DFT results

hexagonal lanthanum oxide, +3.6% shear strain between [0001] and [1-100] | r2SCAN | energy relative to the unstrained cell: 4.349 meV/atom | shear stress: 2.371 GPa